Computed values

crystal & case & theory & remark & result \\
\hline
In-Ga-Zn oxide (amorphous, 1:1:2 metal atomic ratio) & Ga atom (with a share of the trapped electrons; neighbours O at 1.87, 1.88 and 1.89 Å; nearest metal Ga at 2.55 Å; 1.83 Å from the defect) at an O vacancy (charge 0; the missing O was bonded to 2 Ga and 1 Zn; nearest metals Ga at 1.5 Å, Ga at 1.8 Å, Ga at 3.2 Å, Zn at 3.3 Å and Zn at 3.4 Å) & HSE06 ΔSCF on r²SCAN geometries & not checked against measurements; a learned potential made the glass; includes a lasting rearrangement of the glass & core-level Ga 2p binding-energy shift (relative to its element's mean in the defect-free film) -0.64 eV \\
Al(CH3)3Cl* → Al(CH3)2Cl* + CH3* on Al-terminated γ-TiAl(110) & - & rev-vdW-DF2 & this method puts whole depositions too far uphill & reaction energy (each species adsorbed separately) -0.48 eV \\
one N atom on free-standing pristine hexagonal bilayer SiO2 & - & transition-state theory on r²SCAN+rVV10 & not checked against measurements; the atom probably desorbs more easily than it passes; rough, by a factor of ten or more; no tunnelling & log10 of the rate of crossing the barrier through the sheet in s⁻¹ (from where it lands, 25 °C) 6.0; log10 of the prefactor for crossing the barrier through the sheet in s⁻¹ (from where it lands, 25 °C) 10.9; log10 of the rate of crossing the barrier through the sheet in s⁻¹ (from where it lands, 400 °C) 8.8; log10 of the prefactor for crossing the barrier through the sheet in s⁻¹ (from where it lands, 400 °C) 10.9 \\
Al(Me-amd) adsorbed on Ru(10-15) & Me-amd: N,N'-dimethylacetamidinate & rev-vdW-DF2 & - & net Bader charge on the adsorbate 0.68 e; work function change on adsorption (one adsorbate per 1.35 nm²) -0.93 eV; highest harmonic wavenumber of the adsorbate 3040 cm-1 \\